Computed values

When MgFe2Pd9 in I4/mmm (I4/mmm order with 67% unlike pairs) is calculated with MACE-MPA-0 (machine-learned potential), the transverse sound velocity vt of the polycrystalline aggregate is 2.529 km s⁻¹ and the θD from elastic constants is 340.5 K.